Simulation summary

Calculations on Ge2Te5 (C2/m, #12) with LAK (remark: doubtful: it includes the strain energy of another functional's geometry) yield a formation energy of 0.08 eV/atom.